When the aqueous cleavage of the Si-Sb bond of SiF3-SbH2 (a cluster model of antimony-doped silicon) by HF (3 added explicit waters, c(etchant) = 1 mol/L, along the associative path) is calculated with DLPNO-CCSD(T)/CBS//B3LYP-D4 plus ωB97M-V/SMD solvation (remark: this method missed its lab check), the Gibbs energy of the product complex relative to the separated reactants (25 °C) is -69.4 kJ/mol.